Computed values

Calculations on a free-standing (0001) film of 6 cation layers cut from wurtzite (P63mc) AlN (2×2 cell, with 1 × (Cl⁻ added on the positive face and H⁺ added on the negative face) per 33 Å² cell, faces named by its polarization as cut) with LDA on r²SCAN+rVV10 geometries (remark: not checked against measurements; the film left that phase as it relaxed, and what it became depends on the search; sensitive to the arrangement of H) yield a vacuum-level shift on going from the negatively to the positively polarised face of 3.80 eV.
With HSE06 on r²SCAN+rVV10 geometries, we obtain for a substrate-free HfO₂ film with a thickness of 8 cation layers, cut parallel to the (011) plane of the polar Pca21 crystal (polar axis [001], no adsorbates) (remark: not checked against measurements; it may have no barrier to the lower form; only metastable) a vacuum-level shift on going from the negatively to the positively polarised face of -2.18 eV.